Calculated properties

Nb3WCN3 (#156), (11-20) surface plane, 5.9 Å film by r2SCAN+D3(BJ)-ATM -> density of states within about 0.2 eV of the Fermi energy 0.587 states/eV per atom
InGaAl4P6 (#1) by DFT-PBEsol -> harmonic average of the effective mass of holes over crystal directions 0.302 m₀, GH 44.17 GPa, VRH Young's modulus 112.5 GPa, highest zone-center phonon frequency of the computed cell 444.8 cm⁻¹, enthalpy of mixing ΔH_mix from the Cc end members InAl2P3 and GaAl2P3 4.446 meV atom⁻¹, isotropic Poisson ratio (VRH) 0.274
MnSnIn4S8 (#160) by DFT-PBEsol (remark: not the ground state) -> cell length a 7.750 angstrom, unit-cell parameter c 17.61 angstrom
PtS2 (#227), neutral missing platinum atom (v_{Pt}), 24-atom cell by DFT-HSE06 (remark: doubtful: the cell, or its vacuum, may be too small for this result) -> computed largest eigenvalue gap in the neighborhood of the Fermi level 0.866 eV, computed occupied-unoccupied gap 0.866 eV; vs measured: undoped PtS2 (P-3m1): band gap = 0.95 eV (layer-type structure)
Ti5RhPd4 (#123) by DFT-r2SCAN -> cell length a 2.845 angstrom, unit-cell parameter c 18.80 angstrom
Ba5Ga5Sn (#187), strontium replacing barium (Sr_{Ba}) (14-fold site), 1 in 15 by DFT-r2SCAN -> cell length a 6.023 angstrom, unit-cell parameter c 10.85 angstrom, average nearest-neighbor distance at the 14-coordinate dopant site 3.546 angstrom, ΔV_atom/V_atom -0.818 %
PdAuIn (#166), (11-20) surface plane, 8.8 Å film by MS-B86bl -> density of states within about 0.2 eV of the Fermi energy 0.341 states/eV per atom
Co5CuGa4 (P4/mmm), (110) surface, 6.0 Å film by DFT-PBEsol -> work function Φ 4.9 eV
YRh2B2C (#139), (100) surface plane, 3.7 Å film by HISS+SOC -> density of states within about 0.2 eV of the Fermi energy 0.278 states/eV per atom
IrSbS (Pca21) by GW (G0W0 from r2SCAN) -> computed E_gap 1.5 eV
PtNi3 (#194), lithium replacing nickel (Li_{Ni}), 1 in 18 by DFT-PBEsol -> ΔE_sub -0.5 eV
HfMoN2 (#62), (100) surface plane, 13.6 Å film by DFT-PBEsol -> specific surface energy 3.3 J/m2
YPdBC, (100) film, about 9 Å thick (on the ordered crystal's own axes), with Cu for the outermost Pd by DFT-HSE06 -> computed E_gap 0.0 eV
VCr2Fe6 (#71) by MACE-MPA-0 (machine-learned potential) -> B0 174 GPa
Hf2Zr2NbN5 (#107), (110) surface plane, 9.0 Å film by vdW-DF3-opt1 -> work function Φ 2.8 eV
Fe2Pt3Ni3 (F222) by r2SCAN+rVV10 -> density of states within about 0.4 eV of the Fermi energy 0.628 states/eV per atom, spin polarization near the Fermi level -57.12 %, maximum local spin moment 3.412 μB
HfCo4As2 (P42/mnm), (100) surface, 3.5 Å film by DFT-PBEsol -> density of states within about 0.2 eV of the Fermi energy 1.316 states/eV per atom, spin polarization near the Fermi level -44.98 %, maximum local spin moment 1.617 μB
Hg2ZnO3 (#36), neutral missing zinc atom (v_{Zn}), 36-atom cell by r2SCAN0 (remark: doubtful) -> net spin magnetic moment per cell 2 μB
YCoNi3Sn6 (#8) by MACE-MPA-0 (machine-learned potential) -> formation energy per atom -0.3 eV per atom
La3PdGa3Ge2 (#189) by DFT-HSE06 -> C33 150.3 GPa, C44 67.06 GPa, isotropic Poisson ratio (VRH) 0.288
hR6-CaSi2, strontium replacing calcium (Sr_{Ca}), 1 in 8 by DFT (LDA) (remark: doubtful: it includes the strain energy of another functional's geometry) -> ΔE_sub 0.2 eV
Cd3In2O6 (#160) by DFT-PBEsol -> C33 182.6 GPa, C44 21.47 GPa, isotropic Poisson ratio (VRH) 0.408
Y6P5As (C2/m), (010) surface, 11.9 Å film by DFT-PBEsol -> work function Φ 3.7 eV
Ni2AgSn, slab model of the (100) surface, about 9 Å thick ({0001} on the underlying hexagonal axes), with Ge for the outermost Sn by HSE12 -> work function Φ 4.6 eV
Cs2Rh2NiS4, slab model of the (110) surface, about 8 Å thick (on the ordered crystal's own axes), with Se for the outermost S by DFT-HSE06 -> density of states within about 0.2 eV of the Fermi energy 0.200 states/eV per atom, spin polarization near the Fermi level 77.16 %, maximum local spin moment 0.655 μB
NbV2Ga2 (#12) by rev-vdW-DF2 -> density of states within about 0.4 eV of the Fermi energy 0.705 states/eV per atom
CaMnGe2O7 (#5), chlorine replacing oxygen (Cl_{O}) (site 2 of 4), 1 in 21 by DFT-HSE06 -> computed largest eigenvalue gap in the neighborhood of the Fermi level 2.468 eV, computed occupied-unoccupied gap 2.468 eV, net spin magnetic moment per cell 10 μB, maximum local spin moment 3.377 μB
In5Ga3As4Sb4 (#1) by DFT-r2SCAN -> cell length a 4.355 angstrom, b-axis lattice constant 7.577 angstrom, unit-cell parameter c 14.94 angstrom
Pt5Ni6 (P1) by DFT-r2SCAN -> density of states within about 0.4 eV of the Fermi energy 0.913 states/eV per atom, spin polarization near the Fermi level -58.73 %, maximum local spin moment 0.978 μB
B2 VRu, (110) surface plane, 6.3 Å film by r2SCAN+SOC -> density of states within about 0.2 eV of the Fermi energy 0.853 states/eV per atom
TaSn2PtSe8 (#6) by rVV10 -> formation energy per atom -0.4 eV per atom
oP10-FeB4, aluminum replacing iron (Al_{Fe}), 1 in 8 by optB88-vdW -> density of states within about 0.4 eV of the Fermi energy 0.336 states/eV per atom